r2SCAN meta-GGA gives InAs (F-43m) with Be replacing 3.7% of the In atoms (6.6×10²⁰ cm⁻³) (periodic array of neutral dopants, at the undoped r2SCAN+rVV10 lattice, site symmetry -43m) (remark: not checked against measurements) a mean Be nearest-neighbour bond length of 2.351 Å, a displacement of the Be atom from its ideal lattice site of 0.00 Å and an average first-nearest-neighbor (1NN) distance at the host site prior to substitution of 2.634 Å.
r2SCAN meta-GGA predicts that InP (F-43m) with Be replacing 3.12% of the In atoms (6.1×10²⁰ cm⁻³) (periodic array of neutral dopants, at the undoped r2SCAN+rVV10 lattice, site symmetry -43m) (remark: not checked against measurements) has a mean Be nearest-neighbour bond length of 2.261 Å, a displacement of the Be atom from its ideal lattice site of 0.00 Å and an average first-nearest-neighbor (1NN) distance at the host site prior to substitution of 2.549 Å.